DFT results

Calculations on HfO2: polar orthorhombic HfO2 with 1 O, 1 Si, 1 Y and 1 H added, and 2 Hf removed, in charge state −2, structure deeffa with DFT (r2SCAN) yield an energy from the start of -0.63 eV.

Calculations on Si: the Si(001) surface with 2 P, 1 Si and 1 H added, structure bccd73 with DFT (r2SCAN) yield an energy from the start of -0.37 eV.

With PBEsol, we obtain for Al2O3: α-Al2O3 with 1 C, 1 N and 1 O added, and 2 Al removed, in charge state −1, structure f7f6ba an energy from the start of -2.31 eV.

Calculations on SiO2: α-quartz with 3 C and 1 H added, and 3 Si removed, in charge state +1, structure 888a4c with DFT (r2SCAN) yield an energy from the start of -11.04 eV.